DFT results

According to r²SCAN+rVV10, monolayer Ga2S2Se in the α-In2Se3 structure with atomic sequence S–Ga–S–Ga–Se from bottom to top (polar form: 4-fold metal down, uniform switching, fixed cell, starting 4-fold down and 6-fold up, s = path length over all atoms) (remark: not checked against measurements) has a Δz of the middle anion above the metals' average at s = 4.28 Å of -0.33 Å.
According to r²SCAN+rVV10//rev-vdW-DF2, atomic O on acac-precovered Mo(110) (1.7 acac/nm²) (1.75 nm² cell, acac: acetylacetonate) (remark: the same calculation in rev-vdW-DF2 missed its lab check on clean surfaces; the search may have missed a lower arrangement of the layer; the clean surface's cell may differ in width) has a change in adsorption energy relative to the clean surface (positive = weaker binding) of -0.11 eV.